Computed values

BiIn2Te (space group R-3m), face: (1 0 4); RPBE (remark: on (10−14)); potential of zero charge (RPBE) -0.59 V; electrochemical double layer capacitance per unit area at the RPBE level 17.1 μF/cm²
PtKAs (space group P213), face: (1 0 0); RPBE (remark: on (100)); potential of zero charge (RPBE) -1.74 V; electrochemical double layer capacitance per unit area at the RPBE level 15.4 μF/cm²